Computed values

| Crystal | Symmetry | Functional | Width of the hyperbolic region [eV] | Average interband ε₂ between 800 and 2500 nm |
|---|---|---|---|---|
| AuPd<sub>14</sub>Zr | #123 | r²SCAN | 0.00 | 54 |
| AuSn2Te | R3m, No. 160 | r²SCAN+rVV10 | 0.00 | 61 |